First-principles data

crystal, space group, method, remark, mean density of states in a window of roughly ±0.4 eV centred on E_F [states/eV per atom], spin polarisation near the Fermi level [%]
VNbO4, Cmm2, r2SCAN, "doubtful: the run may have ended in a false, metastable or unconverged electronic or spin state", 0.367, 95.70